[r²SCAN] trigonal C₂In₃La₉(0001) surface in P3̄m1, outermost layer La₃In, subsurface C: vertical relaxation of surface lanthanum (negative towards the centre of the slab) = 0.03 angstrom, vertical relaxation of surface indium (negative towards the centre of the slab) = -0.21 angstrom